Crystal, Symmetry, Method, Result
K4BaGe3O9, C2, r²SCAN+SOC, VB spin splitting 2 meV; spin-splitting energy ΔE (CB) 0.00 meV
BaZnZr2N4, Cmcm, r²SCAN+SOC, VB spin splitting 0.00 meV; spin-splitting parameter α of the valence band 0.00 eV Å; spin-splitting energy ΔE (CB) 0.00 meV; spin-splitting parameter α of the conduction band 0.00 eV Å
Ca3SiO, Pnma, r²SCAN+SOC, VB spin splitting 0.00 meV; spin-splitting parameter α of the valence band 0.00 eV Å; spin-splitting energy ΔE (CB) 0.00 meV; spin-splitting parameter α of the conduction band 0.00 eV Å
La3YS6, R-3, r²SCAN+SOC, VB spin splitting 0.00 meV; spin-splitting parameter α of the valence band 0.00 eV Å; spin-splitting energy ΔE (CB) 0.00 meV; spin-splitting parameter α of the conduction band 0.00 eV Å
Al4GeO8, C2/m, r²SCAN+SOC, VB spin splitting 0.00 meV; spin-splitting parameter α of the valence band 0.00 eV Å; spin-splitting energy ΔE (CB) 0.00 meV; spin-splitting parameter α of the conduction band 0.00 eV Å
CaSnSe3, R-3, r²SCAN+SOC, VB spin splitting 0.00 meV; spin-splitting parameter α of the valence band 0.00 eV Å; spin-splitting energy ΔE (CB) 0.00 meV; spin-splitting parameter α of the conduction band 0.00 eV Å
tetragonal CsAuBr3 perovskite, I4/mmm, r²SCAN+SOC, VB spin splitting 0.00 meV; spin-splitting parameter α of the valence band 0.00 eV Å; spin-splitting energy ΔE (CB) 0.00 meV; spin-splitting parameter α of the conduction band 0.00 eV Å
GaAlS3, C2/m, r²SCAN+SOC, VB spin splitting 0.00 meV; spin-splitting parameter α of the valence band 0.00 eV Å; spin-splitting energy ΔE (CB) 0.00 meV; spin-splitting parameter α of the conduction band 0.00 eV Å
Na2CaCdSb2, Pmc21, r²SCAN+SOC, VB spin splitting 42 meV; spin-splitting parameter α of the valence band 1.0 eV Å; spin-splitting energy ΔE (CB) 0.00 meV; spin-splitting parameter α of the conduction band 0.29 eV Å
ScRhO3, P21/c, r²SCAN+SOC, VB spin splitting 0.00 meV; spin-splitting parameter α of the valence band 0.00 eV Å; spin-splitting energy ΔE (CB) 0.00 meV; spin-splitting parameter α of the conduction band 0.00 eV Å
C13H9NOS, P21, r²SCAN+SOC, VB spin splitting 0.00 meV; spin-splitting energy ΔE (CB) 0.00 meV
C15H13ClNO2PSe, P-1, r²SCAN+SOC, VB spin splitting 0.00 meV; spin-splitting parameter α of the valence band 0.00 eV Å; spin-splitting energy ΔE (CB) 0.00 meV; spin-splitting parameter α of the conduction band 0.00 eV Å
RbYZnSe3, Cmcm, r²SCAN+SOC, VB spin splitting 0.00 meV; spin-splitting parameter α of the valence band 0.00 eV Å; spin-splitting energy ΔE (CB) 0.00 meV; spin-splitting parameter α of the conduction band 0.00 eV Å
KSnO2, P-1, r²SCAN+SOC, VB spin splitting 0.00 meV; spin-splitting parameter α of the valence band 0.00 eV Å; spin-splitting energy ΔE (CB) 0.00 meV; spin-splitting parameter α of the conduction band 0.00 eV Å
K2Pt, Fm-3m, r²SCAN+SOC, VB spin splitting 0.00 meV; spin-splitting parameter α of the valence band 0.00 eV Å; spin-splitting energy ΔE (CB) 0.00 meV; spin-splitting parameter α of the conduction band 0.00 eV Å
NaAgZn2Br6, C2/c, r²SCAN+SOC, VB spin splitting 0.00 meV; spin-splitting parameter α of the valence band 0.00 eV Å; spin-splitting energy ΔE (CB) 0.00 meV; spin-splitting parameter α of the conduction band 0.00 eV Å
KThBr5, Cmcm, r²SCAN+SOC, VB spin splitting 0.00 meV; spin-splitting parameter α of the valence band 0.00 eV Å; spin-splitting energy ΔE (CB) 0.00 meV; spin-splitting parameter α of the conduction band 0.00 eV Å
CsPaWO6, Imma, r²SCAN+SOC, VB spin splitting 0.00 meV; spin-splitting parameter α of the valence band 0.00 eV Å; spin-splitting energy ΔE (CB) 0.00 meV; spin-splitting parameter α of the conduction band 0.00 eV Å
Rb2AuH3, C2/c, r²SCAN+SOC, VB spin splitting 0.00 meV; spin-splitting parameter α of the valence band 0.00 eV Å; spin-splitting energy ΔE (CB) 0.00 meV; spin-splitting parameter α of the conduction band 0.00 eV Å
C6H8Cl2N2O2Zn, Pc, r²SCAN+SOC, VB spin splitting 9 meV; spin-splitting energy ΔE (CB) 0.00 meV
corundum-type Mg4Ta2O9, P-3c1, r²SCAN+SOC, VB spin splitting 0.00 meV; spin-splitting parameter α of the valence band 0.00 eV Å; spin-splitting energy ΔE (CB) 0.00 meV; spin-splitting parameter α of the conduction band 0.00 eV Å
K3LiP2O7, C2221, r²SCAN+SOC, VB spin splitting 3 meV; spin-splitting energy ΔE (CB) 0.00 meV
PdSe2, C2/c, r²SCAN+SOC, VB spin splitting 0.00 meV; spin-splitting parameter α of the valence band 0.00 eV Å; spin-splitting energy ΔE (CB) 0.00 meV; spin-splitting parameter α of the conduction band 0.00 eV Å
C24H40N2O4, P-1, r²SCAN+SOC, VB spin splitting 0.00 meV; spin-splitting parameter α of the valence band 0.00 eV Å; spin-splitting energy ΔE (CB) 0.00 meV; spin-splitting parameter α of the conduction band 0.00 eV Å